Relaxed structures from a DFT study of these cases:
- an N vacancy with added H near the interface of Al2O3 on GaN(0001)
- an N vacancy near the interface of Al2O3 on GaN(0001)

They can include metastable forms and reference structures, such as a clean host or a free molecule. Learned potentials proposed many of the starting structures, and made any amorphous part.

A periodic cell (Al52Ga75H5N74O79, charge +2), relaxed in r2SCAN:
285
Lattice="11.4785 0 0 -0.4415 11.47 0 -0.3313 -0.3754 23.6772" pbc="T T T"
N 0.786 10.084 0.02
N 8.733 2.499 0.121
N 2.525 4.007 0.083
N 9.99 7.814 0.088
N 6.96 8.49 0.138
N 6.547 0.162 0.221
N 0.33 1.694 0.19
N 10.945 4.783 0.185
N 4.745 6.272 0.231
N 3.913 9.373 0.208
N 1.69 7.06 0.265
N 9.153 10.896 0.254
Ga 5.157 1.474 0.685
Ga 2.155 2.194 0.715
Ga 7.349 3.77 0.748
Ga 10.489 3.005 0.819
Ga 4.304 4.459 0.775
Ga 1.243 5.25 0.842
Ga 0.296 8.338 0.764
Ga 8.7 9.069 0.834
Ga 5.675 9.813 0.845
Ga 2.536 10.629 0.753
Ga 10.967 11.335 0.789
Ga 8.302 0.729 0.851
Ga 9.611 6.039 0.858
Ga 6.532 6.726 0.883
Ga 3.463 7.596 0.86
N 5.183 1.443 2.66
N 2.106 2.201 2.676
N 10.496 2.969 2.745
N 7.393 3.734 2.703
N 4.302 4.484 2.723
N 0.323 8.323 2.715
N 2.533 10.62 2.707
N 10.946 11.374 2.725
N 8.283 0.695 2.766
N 1.226 5.261 2.765
N 9.609 6.026 2.774
N 6.516 6.787 2.796
N 3.424 7.568 2.78
N 8.72 9.085 2.763
N 5.651 9.852 2.765
Ga 6.504 0.185 3.375
Ga 3.424 0.933 3.351
Ga 0.353 1.686 3.374
Ga 8.726 2.474 3.396
Ga 5.625 3.21 3.359
Ga 2.542 3.968 3.384
Ga 10.944 4.745 3.411
Ga 7.838 5.502 3.406
Ga 4.733 6.268 3.395
Ga 1.649 7.055 3.397
Ga 10.052 7.823 3.409
Ga 6.963 8.582 3.425
Ga 3.863 9.362 3.388
Ga 0.782 10.101 3.385
Ga 9.174 10.878 3.388
N 6.508 0.179 5.315
N 3.415 0.931 5.303
N 0.338 1.685 5.321
N 8.727 2.464 5.336
N 5.632 3.219 5.304
N 2.53 3.977 5.331
N 10.93 4.745 5.349
N 7.839 5.511 5.336
N 4.742 6.283 5.331
N 1.646 7.043 5.338
N 10.049 7.808 5.344
N 3.858 9.354 5.329
N 0.771 10.095 5.327
N 9.171 10.875 5.331
N 6.959 8.589 5.354
Ga 4.303 4.491 5.947
Ga 8.277 0.672 5.971
Ga 5.176 1.439 5.958
Ga 2.094 2.193 5.985
Ga 10.499 2.955 5.986
Ga 7.393 3.728 5.971
Ga 1.215 5.26 5.993
Ga 9.603 6.022 5.981
Ga 6.515 6.796 5.962
Ga 3.413 7.566 5.961
Ga 0.334 8.32 5.996
Ga 8.734 9.094 5.987
Ga 5.623 9.87 5.971
Ga 2.528 10.622 5.973
Ga 10.938 11.374 5.987
N -0.091 -0.108 7.937
N 8.276 0.663 7.919
N 5.162 1.442 7.899
N 2.083 2.191 7.942
N 10.502 2.945 7.938
N 7.394 3.729 7.913
N 4.301 4.502 7.884
N 9.592 6.016 7.923
N 6.522 6.814 7.898
N 3.406 7.568 7.904
N 0.335 8.306 7.943
N 8.748 9.091 7.928
N 5.615 9.882 7.913
N 2.513 10.617 7.917
N 1.202 5.254 7.957
Ga 8.723 2.444 8.544
Ga 5.616 3.22 8.519
Ga 2.554 3.975 8.542
Ga 7.82 5.523 8.55
Ga 4.749 6.298 8.49
Ga 6.959 8.617 8.519
Ga 3.846 9.357 8.541
Ga 6.496 0.2 8.57
Ga 3.412 0.913 8.575
Ga 0.327 1.655 8.614
Ga 10.893 4.74 8.575
Ga 1.66 7.046 8.583
Ga 10.051 7.789 8.577
Ga 0.773 10.077 8.615
Ga 9.181 10.88 8.582
N 4.757 6.318 10.411
N 6.466 0.257 10.524
N 3.387 0.898 10.53
N 8.724 2.449 10.48
N 5.607 3.237 10.451
N 2.58 3.971 10.504
N 10.859 4.736 10.55
N 7.783 5.528 10.507
N 10.05 7.759 10.525
N 6.967 8.67 10.45
N 3.836 9.368 10.479
N 9.202 10.895 10.528
N 0.317 1.621 10.605
N 1.679 7.011 10.57
N 0.779 10.01 10.581
Ga 7.377 3.713 11.039
Ga 1.201 5.201 11.023
Ga 2.101 2.187 11.125
Ga 10.459 2.919 11.131
Ga 4.359 4.556 11.06
Ga 6.485 6.87 11.057
Ga 3.469 7.585 11.085
Ga 8.757 9.118 11.069
Ga 5.607 9.927 11.07
Ga 8.264 0.671 11.188
Ga 5.107 1.512 11.183
Ga 9.515 6.022 11.209
Ga 0.321 8.225 11.244
Ga 2.517 10.589 11.214
Ga -0.525 11.261 11.307
H 8.31 0.632 12.725
O 6.533 7.404 12.825
O 7.318 3.341 12.864
O 4.801 4.796 12.898
O 1.048 4.975 12.867
O 3.861 7.527 12.893
O 9.051 9.001 12.907
O 5.291 10.034 12.883
O 4.673 1.974 12.987
O 1.85 2.358 12.963
O 10.417 2.971 13.088
O 8.985 6.17 13.055
O 0.205 7.828 13.143
O -0.261 10.693 13.121
O 2.524 10.78 13.096
Al 8.093 7.718 13.606
Al 5.625 3.327 13.732
Al 0.592 3.447 13.73
Al 5.256 8.425 13.791
Al 8.742 2.884 13.883
Al 4.047 6.076 13.892
Al 0.837 6.364 13.937
Al 10.56 9.19 14.043
Al 4.12 10.934 13.979
Al 3.001 2.295 14.331
Al 1.128 11.043 14.345
Al 9.348 5.745 14.743
O 2.442 6.178 14.734
O 8.698 1.334 14.784
O 6.944 8.647 14.834
O 4.148 3.572 14.941
O -0.329 5.388 14.933
O 5.59 0.493 15.001
O 9.618 7.637 15.018
O 4.259 9.447 14.994
O 8.994 4.067 15.14
O 5.076 6.851 15.077
O 0.481 0.722 15.241
O 3.145 0.666 15.159
O 6.704 2.994 15.203
O 1.456 3.077 15.269
O 0.652 9.514 15.281
O 9.438 10.241 15.261
Al 10.199 0.503 15.399
Al 7.056 1.21 15.598
O 7.607 6.001 15.673
Al 7.896 9.708 15.907
Al 6.494 7.34 16.102
Al 7.494 4.265 16.242
Al 4.543 0.856 16.488
Al 2.495 6.531 16.46
Al 0.693 2.051 16.601
Al 4.273 3.955 16.642
O 7.238 11.137 16.574
Al -0.169 5.281 16.723
Al 4.107 9.202 16.684
O 10.381 1.559 16.81
O 0.787 6.755 16.831
Al 9.549 7.751 16.796
O 2.687 8.217 16.879
Al 0.929 8.841 16.919
O 7.944 8.352 17.075
O 6.161 1.492 17.22
O 3.803 2.366 17.25
O 5.878 4.536 17.23
O 9.782 6.083 17.274
O 3.182 5.195 17.384
O 5.374 8.089 17.361
O 0.124 3.712 17.479
O 4.035 10.793 17.486
O 10.696 8.778 17.607
O 8.567 3.906 17.731
Al 9.532 2.487 18
Al 7.129 0.386 18.088
O 1.524 1.44 18.15
O 1.547 9.814 18.447
O 8.484 1.225 18.74
Al 9.084 5.409 18.785
Al 3.212 2.291 18.904
Al 5.791 4.635 18.989
Al 5.084 7.685 19.057
Al 1.526 -0.054 19.175
Al 10.237 9.275 19.283
O 5.931 10.818 19.305
O -0.638 11.023 19.326
Al 0.321 3.501 19.361
O 2.146 3.688 19.383
Al 2.934 5.321 19.369
O 4.643 6.013 19.351
O 3.793 8.846 19.44
O 8.659 10.167 19.373
Al 4.111 10.68 19.372
O 10.548 2.247 19.463
O 10.748 5.02 19.481
O 1.711 6.653 19.457
Al 9.857 0.521 19.648
O 3.4 0.611 19.604
O 7.436 5.157 19.57
O 4.804 3.301 19.657
Al 1.993 8.472 19.654
O 9.576 7.273 19.816
Al 7.116 9.655 19.866
Al -0.094 6.668 19.962
O 6.531 8.032 19.965
O 0.197 8.509 20.122
O 1.598 -0.275 21.128
Al 7.461 4.587 21.237
O 6.942 2.72 21.278
O 0.548 3.581 21.326
O 3.048 5.148 21.317
O 4.015 10.664 21.349
O 9.269 0.648 21.393
O 2.084 8.671 21.483
O 3.442 2.306 21.576
Al 5.18 3.055 21.553
O 9.087 3.905 21.59
O 7.267 9.669 21.645
Al 3.166 0.474 21.676
O 5.751 4.854 21.652
O -0.465 6.283 21.698
O 4.789 7.656 21.742
O 10.038 9.305 21.651
Al 9.656 7.467 21.792
Al 0.509 9.6 21.762
Al 8.477 2.183 21.938
Al 2.24 3.643 21.867
O 7.89 6.595 21.869
Al 6.562 8.019 21.885
Al 10.71 4.54 22
Al 3.676 9.049 22.039
Al 4.425 5.94 22.061
Al 8.769 10.47 22.118
H -0.009 1.313 22.846
H 7.864 6.364 22.832
H 6.225 -0.283 22.879
H 1.356 6.682 22.922
N 5.29 2.873 23.637
N 3.09 0.518 23.651

A periodic cell (Al52Ga75H5N74O79), relaxed in r2SCAN:
285
Lattice="11.4785 0 0 -0.4415 11.47 0 -0.3313 -0.3754 23.6772" pbc="T T T"
N 0.798 10.123 0.042
N 8.671 2.594 0.146
N 2.527 3.99 0.069
N 11.038 4.761 0.132
N 6.537 0.151 0.242
N 0.304 1.697 0.202
N 4.678 6.261 0.194
N 6.967 8.426 0.187
N 3.906 9.37 0.198
N 1.671 7.078 0.266
N 10.085 7.91 0.297
N 9.121 10.92 0.304
Ga 5.156 1.477 0.673
Ga 2.138 2.192 0.702
Ga 10.45 3.03 0.792
Ga 7.217 3.961 0.771
Ga 4.287 4.457 0.761
Ga 1.272 5.242 0.815
Ga 9.748 6.065 0.781
Ga 3.467 7.586 0.838
Ga 0.368 8.405 0.849
Ga 5.687 9.777 0.837
Ga 2.551 10.644 0.75
Ga 10.945 11.347 0.808
Ga 8.271 0.804 0.857
Ga 6.527 6.524 0.874
Ga 8.66 9.083 0.901
N 5.174 1.449 2.666
N 2.1 2.205 2.675
N 10.49 2.978 2.739
N 4.293 4.489 2.728
N 9.599 6.022 2.718
N 2.534 10.629 2.715
N 10.943 11.38 2.749
N 8.278 0.706 2.784
N 7.38 3.722 2.762
N 1.225 5.271 2.755
N 6.498 6.804 2.826
N 3.422 7.571 2.774
N 0.348 8.341 2.781
N 8.708 9.098 2.82
N 5.643 9.86 2.771
Ga 3.423 0.942 3.347
Ga 6.498 0.192 3.369
Ga 0.343 1.703 3.366
Ga 8.716 2.488 3.397
Ga 5.62 3.214 3.367
Ga 2.538 3.975 3.375
Ga 10.933 4.755 3.389
Ga 7.823 5.507 3.383
Ga 4.735 6.275 3.394
Ga 1.663 7.053 3.408
Ga 10.047 7.814 3.391
Ga 6.942 8.577 3.432
Ga 3.863 9.364 3.382
Ga 0.788 10.123 3.413
Ga 9.165 10.893 3.4
N 6.508 0.185 5.322
N 3.415 0.938 5.308
N 0.339 1.695 5.324
N 5.626 3.224 5.322
N 2.527 3.983 5.332
N 10.932 4.755 5.342
N 7.848 5.521 5.335
N 4.739 6.288 5.343
N 10.053 7.807 5.341
N 3.858 9.36 5.333
N 9.175 10.884 5.35
N 8.736 2.468 5.351
N 1.653 7.045 5.354
N 6.958 8.597 5.373
N 0.775 10.109 5.354
Ga 4.3 4.498 5.948
Ga 11.38 -0.081 5.996
Ga 8.279 0.68 5.971
Ga 5.176 1.445 5.961
Ga 2.094 2.199 5.981
Ga 10.502 2.966 5.987
Ga 7.398 3.739 5.961
Ga 1.214 5.262 5.994
Ga 9.604 6.027 5.979
Ga 6.521 6.798 5.958
Ga 3.42 7.572 5.967
Ga 0.334 8.324 5.992
Ga 8.738 9.095 5.982
Ga 5.625 9.875 5.971
Ga 2.536 10.631 5.981
N 8.285 0.667 7.923
N 5.166 1.447 7.906
N 2.088 2.197 7.941
N 10.513 2.953 7.947
N 7.405 3.739 7.912
N 4.303 4.51 7.887
N 9.602 6.022 7.927
N 6.532 6.813 7.904
N 3.417 7.576 7.914
N 0.338 8.313 7.945
N 8.759 9.09 7.931
N 5.623 9.883 7.917
N 2.525 10.628 7.928
N -0.083 -0.096 7.952
N 1.209 5.259 7.965
Ga 8.73 2.451 8.542
Ga 5.625 3.232 8.511
Ga 2.562 3.975 8.547
Ga 4.76 6.3 8.495
Ga 6.97 8.616 8.518
Ga 3.855 9.366 8.548
Ga 6.505 0.202 8.563
Ga 3.414 0.929 8.587
Ga 0.341 1.667 8.63
Ga 10.897 4.748 8.585
Ga 7.834 5.528 8.56
Ga 1.668 7.057 8.579
Ga 10.059 7.789 8.591
Ga 0.782 10.084 8.615
Ga 9.187 10.879 8.583
N 5.622 3.251 10.438
N 4.773 6.319 10.419
N 6.483 0.249 10.509
N 3.392 0.922 10.54
N 8.735 2.452 10.479
N 2.594 3.971 10.505
N 7.808 5.533 10.523
N 10.064 7.754 10.543
N 6.982 8.666 10.451
N 3.848 9.377 10.487
N 9.211 10.887 10.529
N 0.338 1.632 10.624
N 10.87 4.743 10.559
N 1.691 7.029 10.562
N 0.796 10.019 10.579
Ga 7.385 3.718 11.044
Ga 1.22 5.215 10.998
Ga 10.47 2.926 11.136
Ga 4.368 4.555 11.071
Ga 6.504 6.869 11.07
Ga 3.483 7.588 11.086
Ga 8.767 9.11 11.091
Ga 5.628 9.923 11.064
Ga 8.276 0.671 11.178
Ga 5.139 1.515 11.168
Ga 2.115 2.209 11.196
Ga 2.531 10.611 11.211
Ga 9.53 6.02 11.271
Ga 0.334 8.238 11.251
Ga -0.517 11.269 11.298
H 8.316 0.624 12.712
O 1.12 5.025 12.829
O 6.574 7.384 12.836
O 4.781 1.912 12.949
O 7.306 3.358 12.865
O 4.763 4.77 12.92
O 3.877 7.514 12.889
O 9.067 8.966 12.92
O 5.335 10.005 12.88
O 1.825 2.441 13.034
O 10.394 2.996 13.073
O 9.032 6.138 13.129
O -0.254 10.701 13.093
O 2.552 10.84 13.096
O 0.228 7.854 13.159
Al 5.596 3.291 13.734
Al 8.134 7.674 13.656
Al 0.509 3.588 13.778
Al 5.291 8.392 13.805
Al 8.722 2.888 13.865
Al 4.031 6.073 13.911
Al 0.851 6.379 13.922
Al 4.164 10.907 13.939
Al 10.564 9.195 14.067
Al 1.126 11.133 14.301
Al 2.833 2.382 14.508
O 8.648 1.325 14.749
O -0.278 5.231 14.805
O 2.433 6.2 14.759
O 6.963 8.625 14.85
Al 9.354 5.738 14.898
O 5.526 0.469 15.028
O 4.107 3.564 14.986
O 4.246 9.425 14.97
O 8.97 4.021 15.147
O 5.08 6.861 15.063
O 9.662 7.634 15.09
O 3.037 0.745 15.233
O 0.414 0.787 15.159
O 6.648 2.961 15.208
O 0.712 9.626 15.234
O 9.439 10.245 15.215
O 1.357 3.147 15.349
Al 10.143 0.501 15.357
Al 7.02 1.168 15.596
O 7.533 5.947 15.645
Al 7.957 9.643 15.94
Al 6.503 7.322 16.12
Al 7.461 4.214 16.239
Al 4.491 0.848 16.516
Al 2.427 6.508 16.504
Al 0.624 1.966 16.626
Al -0.124 5.055 16.602
O 7.247 11.09 16.565
Al 4.301 3.953 16.699
Al 4.073 9.168 16.66
O 10.321 1.437 16.83
O 9.754 5.825 16.902
O 0.753 6.5 16.9
O 2.587 8.23 16.851
Al 0.979 9.119 16.894
Al 9.635 7.621 17
O 7.978 8.269 17.072
O 6.149 1.443 17.218
O 3.816 2.373 17.324
O 5.898 4.514 17.29
O 5.332 8.064 17.348
O 3.224 5.22 17.408
O 10.766 8.922 17.435
O 0.001 3.552 17.493
O 3.977 10.755 17.468
O 8.511 3.81 17.725
Al 9.555 2.444 18.019
Al 7.141 0.36 18.088
O 1.477 1.38 18.105
O 1.546 9.863 18.487
Al 9.106 5.363 18.587
O 8.49 1.185 18.764
Al 3.356 2.344 19.035
O 9.695 7.202 18.959
Al 5.873 4.651 19.072
Al 5.069 7.69 19.063
Al 10.261 9.325 19.116
Al 1.519 -0.007 19.206
O 2.151 3.682 19.35
O 5.9 10.793 19.268
O -0.648 11.034 19.331
Al 0.318 3.471 19.369
O 10.712 4.965 19.404
Al 2.937 5.33 19.382
O 4.669 6.01 19.391
O 3.735 8.809 19.43
O 8.665 10.12 19.388
Al 4.083 10.651 19.367
O 10.555 2.21 19.503
O 7.521 5.251 19.54
O 1.676 6.642 19.477
O 3.398 0.608 19.596
Al 9.848 0.521 19.713
O 4.854 3.32 19.698
Al 1.928 8.451 19.662
Al -0.206 6.664 19.803
Al 7.097 9.685 19.903
O 6.485 8.092 19.953
O 0.091 8.497 20.075
O 1.574 -0.263 21.136
O 6.721 2.078 21.324
O 0.54 3.653 21.293
O 3.11 5.117 21.299
Al 7.681 5.189 21.325
O 3.966 10.619 21.328
O 9.292 0.653 21.445
O 3.403 2.292 21.506
O 8.948 3.882 21.517
O 10.757 6.313 21.544
O 2.019 8.664 21.479
Al 5.265 2.965 21.592
O 5.936 4.834 21.636
Al 3.162 0.463 21.678
O 8.023 6.922 21.684
O 7.225 9.736 21.677
O 4.815 7.64 21.755
O 10.017 9.284 21.75
Al 0.464 9.618 21.777
Al 8.309 2.168 21.937
Al 2.241 3.648 21.86
Al 10.61 4.522 21.94
Al 6.614 8.043 21.929
Al 4.511 5.896 22.035
Al 3.65 9.003 22.022
Al 9.631 7.54 22.153
Al 8.743 10.49 22.166
H 6.238 -0.25 22.898
H -0.051 1.302 22.858
H 1.346 6.732 22.923
H 8.391 5.338 23.319
N 3.082 0.521 23.647
N 5.221 2.854 23.635

A periodic cell (Al52Ga75H5N74O79, charge +3, net moment 1 μB), relaxed in r2SCAN:
285
Lattice="11.4785 0 0 -0.4415 11.47 0 -0.3313 -0.3754 23.6772" pbc="T T T"
N 0.779 10.098 0.037
N 8.713 2.499 0.112
N 2.509 4.015 0.058
N 10.895 4.802 0.106
N 6.528 0.185 0.223
N 0.31 1.707 0.185
N 4.757 6.264 0.199
N 1.665 7.066 0.242
N 6.963 8.546 0.168
N 3.894 9.367 0.179
N 10.017 7.842 0.306
N 9.142 10.904 0.279
H 7.865 5.612 0.501
Ga 5.123 1.473 0.677
Ga 2.139 2.204 0.694
Ga 2.532 10.636 0.739
Ga 10.465 3.017 0.784
Ga 7.273 3.562 0.79
Ga 4.276 4.47 0.772
Ga 1.216 5.245 0.786
Ga 3.449 7.592 0.824
Ga 0.343 8.383 0.838
Ga 5.642 9.853 0.828
Ga 10.958 11.352 0.797
Ga 8.29 0.723 0.855
Ga 9.705 6.067 0.911
Ga 6.43 6.875 0.903
Ga 8.675 9.114 0.91
N 5.173 1.453 2.663
N 2.098 2.211 2.665
N 10.487 2.984 2.725
N 7.38 3.742 2.702
N 4.287 4.499 2.725
N 1.206 5.271 2.73
N 2.529 10.629 2.703
N 10.941 11.384 2.737
N 8.274 0.707 2.776
N 9.601 6.027 2.8
N 6.511 6.801 2.793
N 3.421 7.569 2.757
N 0.337 8.338 2.767
N 8.71 9.105 2.823
N 5.637 9.864 2.761
Ga 3.414 0.942 3.343
Ga 6.493 0.196 3.376
Ga 0.346 1.701 3.363
Ga 8.729 2.482 3.4
Ga 5.601 3.218 3.364
Ga 2.524 3.98 3.367
Ga 10.944 4.744 3.419
Ga 7.827 5.511 3.404
Ga 4.722 6.275 3.395
Ga 1.654 7.05 3.399
Ga 10.052 7.837 3.428
Ga 6.947 8.605 3.445
Ga 3.854 9.367 3.378
Ga 0.786 10.123 3.404
Ga 9.173 10.902 3.411
N 6.507 0.187 5.319
N 3.412 0.94 5.299
N 0.335 1.697 5.317
N 8.729 2.476 5.338
N 5.631 3.229 5.305
N 2.525 3.988 5.32
N 7.836 5.52 5.332
N 4.744 6.294 5.33
N 1.65 7.045 5.342
N 3.856 9.361 5.325
N 0.771 10.109 5.344
N 10.932 4.753 5.355
N 10.05 7.815 5.36
N 6.955 8.597 5.369
N 9.173 10.888 5.351
Ga 4.297 4.502 5.941
Ga 11.381 -0.079 5.999
Ga 8.275 0.684 5.975
Ga 5.171 1.448 5.955
Ga 2.091 2.203 5.978
Ga 10.501 2.964 5.994
Ga 7.394 3.739 5.973
Ga 1.216 5.266 6.002
Ga 9.602 6.029 5.987
Ga 6.515 6.803 5.971
Ga 3.415 7.575 5.963
Ga 0.337 8.328 6.001
Ga 8.735 9.104 5.997
Ga 5.618 9.879 5.974
Ga 2.531 10.634 5.977
N -0.081 -0.099 7.949
N 8.287 0.667 7.92
N 5.168 1.447 7.895
N 2.089 2.197 7.933
N 10.514 2.95 7.945
N 7.407 3.737 7.911
N 4.308 4.509 7.876
N 9.6 6.02 7.927
N 6.534 6.814 7.905
N 3.418 7.573 7.904
N 0.34 8.311 7.947
N 8.758 9.092 7.937
N 5.623 9.883 7.914
N 2.523 10.625 7.921
N 1.211 5.259 7.963
Ga 5.628 3.228 8.514
Ga 2.567 3.973 8.548
Ga 4.762 6.298 8.5
Ga 6.972 8.615 8.532
Ga 3.856 9.36 8.549
Ga 6.507 0.202 8.566
Ga 3.418 0.924 8.585
Ga 0.344 1.662 8.636
Ga 8.735 2.448 8.552
Ga 10.901 4.745 8.591
Ga 7.837 5.526 8.573
Ga 1.672 7.054 8.587
Ga 10.06 7.786 8.6
Ga 0.783 10.08 8.625
Ga 9.191 10.879 8.595
N 5.625 3.246 10.433
N 4.777 6.318 10.415
N 6.487 0.252 10.505
N 3.394 0.915 10.53
N 8.742 2.447 10.48
N 2.601 3.97 10.498
N 7.808 5.532 10.525
N 10.064 7.751 10.543
N 6.982 8.667 10.456
N 3.849 9.374 10.479
N 9.218 10.885 10.535
N 0.34 1.627 10.617
N 10.873 4.742 10.556
N 1.696 7.028 10.559
N 0.794 10.014 10.581
Ga 7.388 3.718 11.05
Ga 1.222 5.214 11.004
Ga 4.371 4.555 11.075
Ga 6.503 6.87 11.089
Ga 3.483 7.591 11.097
Ga 8.766 9.114 11.11
Ga 5.624 9.929 11.076
Ga 8.273 0.675 11.193
Ga 5.132 1.515 11.173
Ga 2.115 2.206 11.189
Ga 10.475 2.927 11.151
Ga 2.528 10.607 11.219
Ga 9.531 6.021 11.285
Ga 0.332 8.235 11.265
Ga -0.515 11.273 11.325
H 8.324 0.598 12.725
O 1.132 5.022 12.826
O 6.583 7.392 12.845
O 4.751 1.921 12.946
O 7.317 3.331 12.855
O 4.807 4.78 12.903
O 3.898 7.521 12.886
O 9.078 8.967 12.927
O 5.327 10.023 12.88
O 1.825 2.428 13.013
O 10.41 2.997 13.075
O 9.04 6.138 13.128
O 0.232 7.843 13.149
O -0.248 10.711 13.111
O 2.547 10.816 13.085
Al 5.609 3.287 13.728
Al 8.144 7.676 13.671
Al 0.533 3.584 13.78
Al 5.3 8.415 13.813
Al 8.737 2.888 13.873
Al 4.069 6.075 13.9
Al 0.878 6.382 13.921
Al 4.15 10.93 13.952
Al 10.575 9.192 14.085
Al 1.143 11.097 14.328
Al 2.874 2.349 14.455
O 2.468 6.185 14.739
O 8.686 1.327 14.759
O -0.247 5.235 14.814
O 4.118 3.563 14.945
Al 9.381 5.739 14.893
O 6.97 8.637 14.853
O 5.567 0.476 15.012
O 4.259 9.444 14.975
O 8.975 4.036 15.14
O 5.086 6.869 15.078
O 9.656 7.635 15.089
O 0.469 0.75 15.234
O 3.097 0.703 15.184
O 6.67 2.96 15.191
O 0.717 9.564 15.225
O 9.458 10.258 15.231
O 1.402 3.122 15.325
Al 10.186 0.513 15.384
Al 7.051 1.175 15.591
O 7.559 5.97 15.666
Al 7.965 9.661 15.934
Al 6.513 7.338 16.127
Al 7.458 4.229 16.212
Al 4.528 0.848 16.492
Al 2.489 6.532 16.47
Al 0.664 2.022 16.636
Al -0.06 5.142 16.606
O 7.258 11.102 16.57
Al 4.269 3.952 16.653
Al 4.11 9.194 16.664
O 10.357 1.534 16.823
O 0.777 6.658 16.795
O 9.799 5.84 16.921
O 2.663 8.229 16.87
Al 0.977 8.97 16.869
Al 9.613 7.631 16.991
O 7.975 8.297 17.084
O 6.158 1.462 17.213
O 5.864 4.522 17.229
O 3.8 2.364 17.262
O 3.178 5.197 17.404
O 5.359 8.085 17.366
O 10.753 8.908 17.434
O 0.138 3.658 17.512
O 4.001 10.775 17.483
O 8.5 3.827 17.712
Al 9.489 2.437 18.019
Al 7.118 0.352 18.082
O 1.529 1.439 18.163
O 1.539 9.825 18.467
Al 9.097 5.372 18.571
O 8.474 1.167 18.765
Al 3.225 2.296 18.925
Al 5.816 4.636 18.991
O 9.668 7.187 18.987
Al 5.076 7.687 19.064
Al 10.286 9.353 19.09
Al 1.54 -0.037 19.194
O 5.914 10.769 19.272
O -0.633 11.064 19.288
Al 0.298 3.485 19.369
O 2.137 3.679 19.432
Al 2.914 5.329 19.374
O 4.645 6.009 19.384
O 8.697 10.125 19.421
Al 4.096 10.652 19.375
O 10.52 2.237 19.482
O 10.653 4.949 19.492
O 7.461 5.255 19.475
O 1.633 6.632 19.452
O 3.748 8.807 19.471
O 3.393 0.602 19.615
Al 1.927 8.442 19.649
Al 9.855 0.523 19.694
O 4.811 3.312 19.652
Al -0.237 6.679 19.823
Al 7.12 9.658 19.875
O 6.512 8.053 19.968
O 0.078 8.514 20.084
O 1.573 -0.291 21.136
Al 7.588 5.156 21.219
O 6.699 2.071 21.329
O 0.5 3.63 21.328
O 3.08 5.147 21.317
O 3.976 10.625 21.341
O 9.303 0.655 21.431
Al 5.226 2.958 21.491
O 2.016 8.631 21.476
O 3.428 2.297 21.566
O 8.857 3.932 21.591
O 5.896 4.797 21.64
O 10.759 6.336 21.569
Al 3.16 0.462 21.66
O 7.239 9.717 21.657
Al 2.227 3.648 21.82
O 7.978 6.8 21.81
O 4.825 7.631 21.768
O 10.004 9.242 21.78
Al 0.461 9.584 21.761
Al 8.301 2.144 21.892
Al 10.566 4.545 21.872
Al 6.611 8.041 21.899
Al 4.506 5.891 22.008
Al 3.647 8.998 21.989
Al 8.753 10.478 22.131
Al 9.597 7.517 22.154
H -0.043 1.313 22.84
H 6.222 -0.222 22.878
H 1.338 6.731 22.899
N 3.073 0.522 23.647
N 5.248 2.889 23.666
